| Compound | Symmetry | Theory | Result | measured |
|---|---|---|---|---|
| TlSnF3 | Cm | PBEsol | ρ 6.48 g/cm³ | - |
| TiCl2 | C2/c | r2SCAN+U+rVV10 | ρ 2.88 g/cm³; signed distance to the hull of all other phases (positive above) 81 meV per atom | TiCl2 (P-3m1): density 3.13 g/cm³ (298 K) |
| Ag2Se | P4/nmm, #129 | r2SCAN+D4 | ρ 6.93 g/cm³ | Ag2Se (P212121): density 8 g/cm³ |
| Os2S3Sb | C2/m, #12 | r2SCAN | ρ 9.49 g/cm³; signed distance to the hull of all other phases (positive above) 70 meV per atom; cohesive energy 4.95 eV atom⁻¹; Fermi-level density of states 0.08 per eV per atom | - |
| RhTl2 | I4/mcm, #140 | r2SCAN | ρ 13.13 g/cm³; signed distance to the hull of all other phases (positive above) -22 meV per atom; cohesive energy 3.23 eV atom⁻¹; Fermi-level density of states 0.51 per eV per atom | - |
| AlAs2NaZn | I-4m2, #119 | r2SCAN | ρ 4.00 g/cm³; signed distance to the hull of all other phases (positive above) 89 meV per atom; cohesive energy 2.87 eV atom⁻¹ | - |
| Au2LiNaP2 | P-3m1, #164 | PBE | ρ 6.72 g/cm³; signed distance to the hull of all other phases (positive above) 88 meV per atom; cohesive energy 2.95 eV atom⁻¹; Fermi-level density of states 0.61 per eV per atom | - |
| AgF3Mn | C2/m, #12 | r2SCAN+U | ρ 5.21 g/cm³ | - |
| orthorhombic BaO3Ti | - | PBE | ρ 5.78 g/cm³; signed distance to the hull of all other phases (positive above) -25 meV per atom; cohesive energy 6.41 eV atom⁻¹ | BaO3Ti (P4mm): density 6.017 g/cm³ (theoretical (fully dense) density) |
| SiTe6Y3 | P-1, #2 | r2SCAN+rVV10 | ρ 5.19 g/cm³; signed distance to the hull of all other phases (positive above) 11 meV per atom; cohesive energy 4.57 eV atom⁻¹ | - |
| CaNNa | F-43m, #216 | r2SCAN | ρ 2.63 g/cm³; signed distance to the hull of all other phases (positive above) 118 meV per atom; cohesive energy 3.10 eV atom⁻¹ | - |
| Ac2O2S | P-3m1, #164 | r2SCAN | ρ 7.77 g/cm³; signed distance to the hull of all other phases (positive above) -117 meV per atom; cohesive energy 6.55 eV atom⁻¹ | - |
| rocksalt SeZn | - | r2SCAN | ρ 6.38 g/cm³; cohesive energy 2.53 eV atom⁻¹; Fermi-level density of states 0.23 per eV per atom | SeZn (F-43m): density 5.27 g/cm³ (Irtran 4), cohesive energy 2.58 eV per atom (printed per chemical bond, four bonds per atom pair) |
| CCr3Ga | Pm-3m, #221 | r2SCAN | ρ 6.40 g/cm³; signed distance to the hull of all other phases (positive above) 81 meV per atom; cohesive energy 4.19 eV atom⁻¹; Fermi-level density of states 0.41 per eV per atom | - |
| Au2F8Sn | P-1, #2 | r2SCAN+rVV10 | ρ 7.05 g/cm³; signed distance to the hull of all other phases (positive above) 23 meV per atom; cohesive energy 3.41 eV atom⁻¹ | - |
| Ge4Lu3 | Cmcm, #63 | r2SCAN | ρ 9.37 g/cm³; signed distance to the hull of all other phases (positive above) -13 meV per atom; cohesive energy 4.84 eV atom⁻¹; Fermi-level density of states 0.25 per eV per atom | - |
| Pb2ScOsO6 | C2/m | r2SCAN+rVV10 | ρ 9.61 g/cm³; signed distance to the hull of all other phases (positive above) 0 meV per atom; cohesive energy 5.55 eV atom⁻¹ | - |
| Ag3CsS2 | P-3m1, #164 | r2SCAN+rVV10 | ρ 4.97 g/cm³; signed distance to the hull of all other phases (positive above) 21 meV per atom; cohesive energy 3.23 eV atom⁻¹ | - |
| KCdAs | P63/mmc | r2SCAN | ρ 4.21 g/cm³; signed distance to the hull of all other phases (positive above) 20 meV per atom; cohesive energy 2.14 eV atom⁻¹ | - |
| CeClO | P4/nmm, #129 | r2SCAN+rVV10 | ρ 5.66 g/cm³; signed distance to the hull of all other phases (positive above) -186 meV per atom; cohesive energy 6.31 eV atom⁻¹ | density 5.5 g/cm³ (tetragonal) |
| Co5FeGe6 | Cmmm, #65 | r2SCAN | ρ 7.90 g/cm³; signed distance to the hull of all other phases (positive above) 86 meV per atom; cohesive energy 4.33 eV atom⁻¹; Fermi-level density of states 0.34 per eV per atom | - |
| GdO2Rb | R-3m, #166 | PBE | ρ 6.29 g/cm³; signed distance to the hull of all other phases (positive above) -82 meV per atom; cohesive energy 5.30 eV atom⁻¹ | - |
| EuPt5H4 | Cmmm | r2SCAN | ρ 15.01 g/cm³; signed distance to the hull of all other phases (positive above) 86 meV per atom; cohesive energy 4.31 eV atom⁻¹; Fermi-level density of states 0.49 per eV per atom | - |
| CrMn2O6Sb | R3, #146 | r2SCAN+U | ρ 5.55 g/cm³; signed distance to the hull of all other phases (positive above) -8 meV per atom | - |